Formula, System, Theory, Remark, Result
layered hexagonal (held flat) Al0.67Sc0.33N with Y on 4.17% of the cation sites, "stress-free, one quasi-random Al30Sc16Y2N48 cell", HSE06 on r2SCAN+rVV10 geometries, this method missed its lab check, computed E_g (counting any defect levels) 2.52 eV
"H atom transfer from adsorbed CH2CH to the Si-terminated C54-TiSi2(111) surface, leaving C2H2*", -, r2SCAN+rVV10//rev-vdW-DF2, the same calculation in rev-vdW-DF2 missed its lab check, E_a from the adsorbed reactant 0.73 eV